DFT results

Sn2TeSe4S2 (space group C2) by PBEsol+D3(BJ) -> highest zone-centre vibration of the computed cell 290.2 cm⁻¹, energy of mixing from Sn2TeS6 and Sn2TeSe6 in the P-31m structure 3.771 meV/atom
Ir2Cu2Pd (space group C2/m) by PET-MAD-S 1.6 (machine-learned potential) -> highest zone-centre vibration of the computed cell 256.3 cm⁻¹, energy of mixing from Ir2Pd3 and Ir2Cu3 in the R-3m structure -56.35 meV/atom
Rb2VF4 (space group I4/mmm), -1% biaxial strain in the (001) plane by r2SCAN -> highest zone-centre vibration of the computed cell 531.8 cm⁻¹, largest spin moment on one atom 2.394 μB, energy relative to the unstrained cell 1.358 meV/atom, mean in-plane stress, positive in tension -1.313 GPa
InGa3N4 (space group Pm) by PBEsol -> highest zone-centre vibration of the computed cell 686.0 cm⁻¹
MgAsSe3 (space group R-3) by HSE06+D3 -> highest zone-centre vibration of the computed cell 321.6 cm⁻¹
Ag3InGa2O6 (space group C2/m) by HSE06 -> highest zone-centre vibration of the computed cell 657.3 cm⁻¹, energy of mixing from AgInO2 and AgGaO2 in the R-3m structure 15.10 meV/atom
Mg2ZnO3 (space group Immm) by r2SCAN+D3(BJ) -> highest zone-centre vibration of the computed cell 577.0 cm⁻¹
NiPb4 (space group Fmmm) by PET-OMat-S (machine-learned potential) -> highest zone-centre vibration of the computed cell 133.0 cm⁻¹
KNaO6At2 (space group R3) by HSE06 -> highest zone-centre vibration of the computed cell 754.2 cm⁻¹, energy of mixing from KO3At and NaO3At in the R3c structure 10.67 meV/atom
Mg4Mn4SnSi2Ge (space group I4mm) by PET-OMat-S (machine-learned potential) -> highest zone-centre vibration of the computed cell 338.7 cm⁻¹, energy of mixing from Mg4Mn4Si3Ge and Mg4Mn4Sn3Ge in the I4mm structure 21.00 meV/atom
MgS2 (space group Pa-3) by r2SCAN -> highest zone-centre vibration of the computed cell 498.8 cm⁻¹
cadmium(II) selenide (CdSe) (space group P3221) by r2SCAN+D3(BJ) -> highest zone-centre vibration of the computed cell 203.0 cm⁻¹